KGaBiH (P3m1) / r2SCAN+rVV10 / mn* parallel to the (001) plane 0.018 mₑ / electron effective mass me* along the c direction 0.34 mₑ
monoclinic rubidium lanthanum yttrium telluride (Rb₂LaYTe₄) (P2/m) / r2SCAN+rVV10 / me* at 4° from a 0.52 mₑ / me*[010] 0.53 mₑ / effective electron mass at 4° to the ab-plane normal 0.79 mₑ
tetragonal strontium chromium tantalum oxide (Sr₂CrTaO₆) (I4/m) / r2SCAN+U / mn* parallel to the (001) plane 0.46 mₑ
tetragonal tantalum rhodium gallium antimonide (Ta₂Rh₂GaSb) (I4̄2d) / r2SCAN / mn* parallel to the (001) plane 0.27 mₑ / electron effective mass me* along the c direction 0.77 mₑ
monoclinic Ba₃Ga₁₀GeO₂₀ (C2/m) / r2SCAN / me*[010] 0.33 mₑ / effective electron mass at 8° to the ab-plane normal 0.34 mₑ / me* at 8° from a 0.35 mₑ
trigonal manganese neptunium titanium oxide (MnNpTiO₆) (P3̄1c) / r2SCAN+U / mn* parallel to the (001) plane 4.5 mₑ / electron effective mass me* along the c direction 6.6 mₑ
monoclinic lithium nickel rhodium oxide (Li₂Ni₃RhO₈) (C2/m) / r2SCAN+U / effective electron mass at 3° to the c direction 0.82 mₑ / me*[010] 1.6 mₑ / electron effective mass at 3° from the normal to the bc plane 31 mₑ
monoclinic C₆H₈CuN₆O₈ (P2₁/c) / r2SCAN+rVV10 / conduction-band effective mass along the [101̄] axis 17 mₑ
monoclinic CsGaBP₂O₈(OH) (P2₁/c) / r2SCAN / effective electron mass at 3° to the ab-plane normal 0.50 mₑ / me* at 3° from a 0.55 mₑ / me*[010] 0.60 mₑ
rhombohedral CsV(SO₄)₂ (R3̄) / r2SCAN+U / mn* parallel to the (001) plane 4.7 mₑ
orthorhombic strontium indium selenide (SrIn₂Se₄) (Fddd) / r2SCAN+rVV10 / electron effective mass along a 0.15 mₑ / me*[010] 0.33 mₑ / electron effective mass me* along the c direction 0.33 mₑ
double perovskite Ca₂FeTaO₆ / r2SCAN+U / me*[010] 2.8 mₑ / electron effective mass at 20° from the normal to the bc plane 4.3 mₑ / conduction-band effective mass along the [101̄] axis 38 mₑ